crystal & space group & theory & remark & TO phonon frequency at Γ [1/cm] \\
\hline
Li3NiCoMnO6 & C2 & HSE06+D3 & the highest polar mode's & 649 \\
wolframite-type MgWO4 & P2/c & DFT (LDA) & the highest polar mode's & 873 \\